Simulation summary

Task: estimate the hybrid DFT (HSE06) result for an O vacancy with added S near the interface of amorphous HfO2 on amorphous InGaZnO4 (0.0 Å into the amorphous HfO2 from interface 1) (remark: one site in one model; shallow levels aren't counted; the defect moves or rebonds away from this site; includes a wider rearrangement of the stack; a more oxidized form may be more stable).
Answer: stable charge with the Fermi level at the VBM of amorphous InGaZnO4 6 e and stable charge with the Fermi level at the CBM of amorphous InGaZnO4 0.00 e

Q: What does HISS give for O on N's site with added H near the interface of Si3N4 on the polar faces of GaN (1.4 Å from the Si3N4/Ga-face GaN(0001) interface (interface 1), on the GaN side) (remark: one site in one model; a metastable level in HSE06; includes a wider rearrangement of the stack; the same calculation in HSE06 missed its lab check)?
A: The transition level above valence band of GaN (+1/0) is 1.26 eV.

Task: estimate the rev-vdW-DF2 result for the band of the bend of OH bonded to two Zr (the highest in wavenumber of 4 such; 4 modes per cell) on hydroxylated m-ZrO2(001) surface at a bridging OH coverage of 7.5 nm⁻² (cell area 1.1 nm²) (remark: not checked against measurements).
Answer: infrared intensity (per cell, field normal to the surface) 6.8 km/mol

Task: estimate the ωB97X-D3(BJ) result for the gas-phase protolysis Pt(MeCp)(CH3)Cl2 + HCl → Pt(MeCp)Cl3 + CH4.
Answer: Pt-Cl distance (new bond in the first product) 2.31 Å, Pt-Cl Mayer bond order (new bond in the first product) 0.82, Hirshfeld charge on the Pt in the first product 0.52 e, H-C distance (new bond in the second product) 1.10 Å and H-C Mayer bond order (new bond in the second product) 1.00